Simulation summary

formula, symmetry, system, method, remark, result
gaseous MoF5, -, partial pressure 10 Pa in 100 Pa of N2, unimolecular rate theory on ωB97M(2)//PBE0-D3(BJ), the same calculation in ωB97M-V missed its lab check on main-group rates; faster routes may be missing, "lg(k_upper / s⁻¹) at 100 °C, one-step unimolecular decomposition, sum over channels -40.9; lg(k_upper / s⁻¹) at 200 °C, one-step unimolecular decomposition, sum over channels -26.7; lg(k_upper / s⁻¹) at 300 °C, one-step unimolecular decomposition, sum over channels -18.9; lg(k_upper / s⁻¹) at 400 °C, one-step unimolecular decomposition, sum over channels -13.6"
zinc blende silicon carbide, -, "V_C-V_Si, 3C polytype, charge +1, spin 3/2, about C3v symmetry, nucleus: Si with 4 C at 1.84 to 1.89 Å, 1.84 Å from the atom with the most spin, mean of 6 alike", HSE06 hybrid DFT, a state with opposed spins is lower; not HSE06's ground state; the isotropic part lacks core polarization, ²⁹Si isotropic hyperfine coupling constant 10.9 MHz; ²⁹Si dipolar hyperfine coupling T (A∥ = a_iso + 2T) 0.21 MHz
the gas-phase reaction [SnH2]2 → 2 SnH2, -, -, r2SCAN-D4//PBE0-D3(BJ), not checked against measurements, dissociation enthalpy ΔH at 298 K 173.1 kJ/mol
Co_2 on clean monoclinic HfO2(-111), -, "putative global minimum, unreacted with the surface", r2SCAN+rVV10, this method missed its lab check, mean adsorption energy per atom relative to free atoms (positive = exothermic) 2.74 eV
TS2 structure on the Sn–O cleavage pathway of Sn(OH)3-OSn(OH)3 (a molecular model of SnO2) reacting with HCl in water, -, "3 further explicit waters, etchant at 1 mol/L, its parts already together, a path on which the metal first binds the new group; at this point: Sn-O breaks", ωB97M-V/SMD//B3LYP-D4, -, bond order (Wiberg) of the Sn–O linkage to the departing fragment 0.05; partial charge on the central Sn from IAO population analysis 1.85 e; net atomic charge of the leaving O from IAO population analysis -0.90 e
"CH4 adsorbed on Si(111), with one H on each top Si atom", -, "coverage 0.87 per nm², intact", CCSD(T)-corrected RPA+rSE//r2SCAN+rVV10, not checked against measurements, Ead (negative values indicate attraction to the surface) -0.08 eV
adsorbed layer of C atoms on Ru(10-15), -, lateral cell area: 1.35 nm², rev-vdW-DF2, the surface itself rearranges, "work function at an adsorbate density of 8.9 nm⁻² 5.45 eV; mean Bader partial charge summed over each adsorbate, at 8.9 adsorbates per square nanometer -0.67 e; work function at an adsorbate density of 12.6 nm⁻² 5.67 eV; mean Bader partial charge summed over each adsorbate, at 12.6 adsorbates per square nanometer -0.65 e; work function at an adsorbate density of 13.3 nm⁻² 5.69 eV; mean Bader partial charge summed over each adsorbate, at 13.3 adsorbates per square nanometer -0.60 e"
solid Sn(C6H11S)4 (C6H11S has SMILES [S-]C1CCCCC1), -, "molecular crystal, space group P42/n, 2 formula units per primitive cell", PBE0-D4//rev-vdW-DF2, the same calculation in rev-vdW-DF2 missed its lab check on differences between like compounds, static sublimation energy without vibrational contributions 155.0 kJ/mol; ΔH_subl at T = 298 K 153.4 kJ/mol; D4 contribution to ΔE_sub (static) 181.2 kJ/mol
SiCl adsorbed on Mo(110) with an Si precoverage of 14.3 nm⁻², -, lateral cell area: 1.12 nm², optB88-vdW//rev-vdW-DF2, the same calculation in rev-vdW-DF2 missed its lab check on clean surfaces, "formation energy taking SiH4(g), HCl(g) and H2(g) as reference states -1.06 eV"
V_O in low-density a-InGaZnO4 (5.24 g/cm³), -, "168-atom cell, configuration 3", r2SCAN + transition-state theory, a learned potential made the glass; not checked against measurements; corrected for the glass's own relaxation, "log10(D [cm²/s]) (q = +2, T = 100 °C) -21.2; log10(D [cm²/s]) (q = +2, T = 200 °C) -16.5; log10(D [cm²/s]) (q = +2, T = 300 °C) -13.5; log10(D [cm²/s]) (q = +2, T = 400 °C) -11.4"
adsorbate-free anatase TiO2(101), -, "etch step *TiF + HF(g) → *TiF-F + H (on 1 O) (HF splitting its H-F bond; once the site has reacted with 1 HF), A = 1.16 nm² per surface cell", RPBE//r2SCAN+rVV10, not checked against measurements; other bonds change too, overall reaction energy of the same dissociative step from non-interacting reactants to the most stable final state found (which may not be bonded as written) 0.20 eV
the gas-phase dissociative electron attachment e⁻ + HfCl(OH) → HfCl⁻ + OH, -, -, ωB97M-V//ωB97X-D3(BJ), not checked against measurements; the spin-orbit correction may lower a closed shell slightly too much, thermochemical threshold at 0 K 5.44 eV
wurtzite-type GaN with scandium substituted on 41.7% of the cation sites, -, "(0001) film, -2% biaxial strain, one Ga28Sc20N48 SQS", HSE06 on r2SCAN+rVV10 geometries, this method missed its lab check, theoretical bandgap energy (counting any defect levels) 4.0 eV
CH2CHCHCCCH2(a) → CH2CCCHCHCH(a) + H(a) on IrAl(110)-Al/Ir, -, -, r2SCAN+rVV10//rev-vdW-DF2, not checked against measurements, ΔE of reaction with adsorbates at infinite separation -0.02 eV
V_Al–O_N complex at the 180° (10-10) domain wall in wurtzite AlN, -, "zigzag inversion domain boundary IDB*, charge state -2, defect at fractional coordinates (0.333, 0.667, 0) and (-0.333, 0.333, 0) of the non-polar parent cell, one defect per 93 Å² of wall", HSE06 on r2SCAN+rVV10 geometries, "not checked against measurements; uncorrected for its images' field, which can attract the wall", defect-to-DW binding energy (positive means attraction) 0.634 eV; absolute energy difference between the two domains 0.000 eV
α-quartz silica, -, "Ge_Si-N_O, charge +1, spin 1, about C1 symmetry, nucleus: O with 2 Si at 1.58 to 1.63 Å, 2.65 Å from the atom with the most spin", HSE06 hybrid DFT, -, ¹⁷O principal hyperfine coupling constant (smallest in magnitude) -0.95 MHz; principal component of A(¹⁷O) with the second-largest magnitude -1.59 MHz; largest-magnitude principal value of the ¹⁷O hyperfine tensor -9.28 MHz; core spin-polarisation contribution to A_iso(¹⁷O) 2.22 MHz
reaction IrCl3(OH)(g) → IrCl2(OH)(g) + Cl(g), -, -, ωB97M-V//ωB97X-D3(BJ), not checked against measurements; a ground state's spin is unsure, BDE at 0 K 2.25 eV
LaRe2Si2, "Imma, orthorhombic", "structure optimized with r2SCAN, axes chosen so that c > b > a", r2SCAN meta-GGA, -, "ballistic-limit conductance per cross-sectional area, current crossing the (001) plane 0.0983 ×10¹⁵ S/m²; ballistic-limit conductance per cross-sectional area, current crossing the (100) plane 0.289 ×10¹⁵ S/m²; ballistic-limit conductance per cross-sectional area, current crossing the (010) plane 0.253 ×10¹⁵ S/m²; ballistic-limit conductance per cross-sectional area, current crossing the (110) plane 0.275 ×10¹⁵ S/m²; ballistic-limit conductance per cross-sectional area, current crossing the (101) plane 0.287 ×10¹⁵ S/m²; ballistic-limit conductance per cross-sectional area, current crossing the (011) plane 0.249 ×10¹⁵ S/m²"
bare (111)-oriented Cu2O surface, -, "ordered monolayer of the alcohol C10H5F17O (R-OH → RO* + H*, R = 1H,1H,2H,2H-perfluorodecyl, H* on a surface anion), 1.61 molecules per square nanometre, with 1 in the computational cell", rev-vdW-DF2, "this kind of calculation missed its lab check; such tilts were far too large; a non-stoichiometric surface may be more stable; protons moved, so the layer isn't quite the equation's product; includes a rearrangement of the surface; the reference surface relaxed to a lower form", chain tilt angle from the surface normal 71 deg
reaction of adsorbed MoO2Cl2 with adsorbed Si to form adsorbed MoO2Cl and adsorbed SiCl on the Si-terminated (110) facet of Mo3Si, -, -, harmonic transition-state theory on r2SCAN+rVV10//rev-vdW-DF2, "the same calculation in rev-vdW-DF2 missed its lab check on barriers; the barrier may be too low, as DFT didn't follow the whole path", "log10 of the forward rate coefficient in s⁻¹ per surface site at 200 °C, for unit coverages of the reactants 4.1; log10 of the forward rate coefficient in s⁻¹ per surface site at 300 °C, for unit coverages of the reactants 5.6; log10 of the forward rate coefficient in s⁻¹ per surface site at 400 °C, for unit coverages of the reactants 6.6; log10 kb (s⁻¹ per site, unit coverages) at 300 °C 4.2"
a-Ga2O3, -, "O atom (bonded to 3 Ga; 2.72 Å from the defect) at interstitial H (charge -1; as H on metal; nearest metals Ga at 1.5 Å, Ga at 3.0 Å, Ga at 3.1 Å, Ga at 3.1 Å and Ga at 3.2 Å)", r2SCAN meta-GGA, "not checked against measurements; a learned potential made the glass; usually not the lowest form at this charge; without the cell's charged background, about 0.2 eV higher per unit of positive charge; with the core hole its sign may differ", "O 1s binding energy shift in the initial-state approximation, relative to the O mean in the pristine film -0.51 eV; O 1s binding energy shift in the initial-state approximation, relative to the same atom without the defect -0.39 eV"
homogeneous gas reaction MoOF4 + CH3OH → Mo(CH3O)(OH)F4 (addition route), -, -, r2SCAN-D4//ωB97X-D3(BJ), not checked against measurements, ΔHr(T = 298 K) -24.8 kJ/mol
"hydroxylated monoclinic ZrO2(-111), with 4.5 bridging OH per nm², carrying the product of O-H* + Ru(tmm)(CO)3 → O-Ru(CO)3(tmm·H)*", -, "reaction Ru(CO)3(tmm·H)* + H2 → Ru(CO)2(tmm·H)(H2)* + CO, 1.33 nm² slab cell, gas phase at 10 Pa", transition-state theory on r2SCAN+rVV10, not checked against measurements; a lower path may exist; the ligand could probably leave far faster unaided, "log10 of the net rate per site in s⁻¹ at 150 °C, ignoring competing reactions -6.8; log10 of the net rate per site in s⁻¹ at 250 °C, ignoring competing reactions -4.4; log10 of the net rate per site in s⁻¹ at 350 °C, ignoring competing reactions -2.7; log10 of the net rate per site in s⁻¹ at 450 °C, ignoring competing reactions -1.6"
free-standing GaS monolayer with Se at the S site, -, -, HSE06 hybrid DFT, "a lower bound, as the guest's own compounds aren't counted; not checked against measurements", "E_form (neutral, Ga-rich, solid Se reservoir) -1.39 eV; E_form (neutral, S-rich, solid Se reservoir) 0.16 eV"